- In-Ga-O in the amorphous phase (In:Ga at. ratio 1:5), O atom (bonded to 3 Ga; to 2 Ga without the defect; 3.98 Å from the defect) at an O vacancy holding two H (charge +2; as one H on metal and a hydroxyl; the missing O was bonded to 1 In and 2 Ga; nearest metals Ga at 1.8 Å, Ga at 1.9 Å, In at 2.5 Å, Ga at 3.2 Å and Ga at 3.6 Å): LAK on r2SCAN geometries (remark: such values missed their lab check; a learned potential made the glass) ¹⁷O C_Q 5.40 MHz
- In-Ga-O in the amorphous phase (In:Ga at. ratio 1:2), O atom (neighbours Ga at 1.88 Å (which has 5 O), Ga at 2.08 Å (5 O), In at 2.17 Å (5 O), In at 2.34 Å (5 O); 1.56 Å from the defect) at an O vacancy (charge +2; the missing O was bonded to 2 In and 1 Ga; nearest metals Ga at 2.0 Å, In at 2.1 Å, In at 2.5 Å, In at 3.0 Å and In at 3.2 Å): LAK on r2SCAN geometries (remark: such values missed their lab check; a learned potential made the glass) ¹⁷O C_Q 1.49 MHz, quadrupolar asymmetry parameter η_Q 0.23
- amorphous 3:1:1 indium-gallium-zinc oxide, O atom (bonded to 1 In, 1 Ga and 1 Zn; 3.58 Å from the defect) at an O vacancy (charge 0; the missing O was bonded to 4 In; nearest metals In at 1.9 Å, In at 2.3 Å, In at 2.6 Å, In at 2.6 Å and In at 2.8 Å): LAK on r2SCAN geometries (remark: such values missed their lab check; a learned potential made the glass; it may ionize in a larger cell) ¹⁷O C_Q 4.40 MHz
- In-Zn-O in the amorphous phase (In:Zn at. ratio 2:1), O atom (bonded to 2 In and 2 Zn; 3.71 Å from the defect) at an O vacancy with one H 3.3 Å away (charge -1; as H on metal; the missing O was bonded to 3 In and 1 Zn; the metals nearest to the vacant site are In at 1.8 Å, In at 1.9 Å, In at 2.0 Å, In at 3.4 Å and In at 3.5 Å): r2SCAN (remark: such values missed their lab check; a learned potential made the glass; metals trap two of the electrons, and in HSE06 such forms are almost never as stable as charge +1) ¹⁷O C_Q 3.39 MHz, quadrupolar asymmetry parameter η_Q 0.20
- a-Ga2O3, O atom (bonded to 3 Ga at 1.84 to 1.93 Å) (the higher in coupling of 2 such), pristine structure from quench run 7: LAK on r2SCAN geometries (remark: such values missed their lab check; a learned potential made the glass) ¹⁷O C_Q 5.36 MHz
- amorphous 1:1:2 indium-gallium-zinc oxide, O atom (bonded to 2 Ga and 1 Zn; 3.42 Å from the defect) at an O vacancy (charge 0; the missing O was bonded to 2 Ga and 1 Zn; nearest metals Ga at 1.5 Å, Ga at 1.7 Å, Zn at 2.0 Å, Zn at 3.5 Å and Ga at 3.6 Å): r2SCAN (remark: such values missed their lab check; a learned potential made the glass) ¹⁷O C_Q 5.54 MHz, quadrupolar asymmetry parameter η_Q 0.16
- amorphous 3:2:1 indium-gallium-zinc oxide, O atom (neighbours Ga at 1.89 Å (which has 5 O), In at 2.06 Å (5 O), In at 2.20 Å (5 O); 2.24 Å from the defect) at an O vacancy holding one H (charge -1; as H on metal; the missing O was bonded to 2 In and 1 Ga; nearest metals Ga at 1.9 Å, In at 2.3 Å, In at 2.3 Å, In at 3.3 Å and In at 3.5 Å): r2SCAN (remark: such values missed their lab check; a learned potential made the glass; it may ionize in a larger cell; metals trap two of the electrons, and in HSE06 such forms are almost never as stable as charge +1) ¹⁷O C_Q -3.69 MHz, quadrupolar asymmetry parameter η_Q 0.81
- amorphous In-Zn oxide (In:Zn = 1:3), O atom (bonded to 4 Zn; 3.81 Å from the defect) at interstitial H (charge +1; as a hydroxyl; nearest metals Zn at 2.4 Å, Zn at 2.4 Å, Zn at 2.6 Å, Zn at 2.6 Å and In at 2.6 Å): HSE06 on r2SCAN geometries (remark: such values missed their lab check; a learned potential made the glass) ¹⁷O C_Q -2.15 MHz
- amorphous In-Ga-Zn oxide (In:Ga:Zn = 4:1:1), O atom (bonded to 4 In; to 3 In without the defect; 3.79 Å from the defect) at interstitial H (charge -1; as a hydroxyl; nearest metals Zn at 2.5 Å, In at 2.5 Å, In at 2.7 Å, In at 2.8 Å and In at 3.0 Å): HSE06 on r2SCAN geometries (remark: such values missed their lab check; a learned potential made the glass; metals trap two of the electrons, and in HSE06 such forms are almost never as stable as charge +1; includes a lasting rearrangement of the glass) ¹⁷O C_Q -2.64 MHz
- In-Zn-O in the amorphous phase (In:Zn at. ratio 5:1), O atom (bonded to 2 In and 2 Zn; 3.19 Å from the defect) at an O vacancy (charge +2; the missing O was bonded to 2 In and 1 Zn; nearest metals Zn at 2.3 Å, In at 2.3 Å, In at 2.5 Å, Zn at 3.0 Å and Zn at 3.1 Å): LAK on r2SCAN geometries (remark: such values missed their lab check; a learned potential made the glass) ¹⁷O C_Q 2.80 MHz
- In-Ga-O in the amorphous phase (In:Ga at. ratio 2:1), O atom (bonded to 4 In; 2.90 Å from the defect) at interstitial H (charge +1; as a hydroxyl; nearest metals In at 2.5 Å, In at 2.7 Å, In at 2.7 Å, In at 2.8 Å and In at 2.9 Å): LAK on r2SCAN geometries (remark: such values missed their lab check; a learned potential made the glass) ¹⁷O C_Q 1.71 MHz
- amorphous In-Ga-Zn oxide (In:Ga:Zn = 2:1:3), O atom (bonded to 4 In; 2.79 Å from the defect) at interstitial H (charge -1; as a hydroxyl; nearest metals Zn at 2.5 Å, In at 2.7 Å, Zn at 2.7 Å, Zn at 2.8 Å and In at 3.1 Å): HSE06 on r2SCAN geometries (remark: such values missed their lab check; a learned potential made the glass; metals trap two of the electrons, and in HSE06 such forms are almost never as stable as charge +1; includes a lasting rearrangement of the glass) ¹⁷O C_Q 2.52 MHz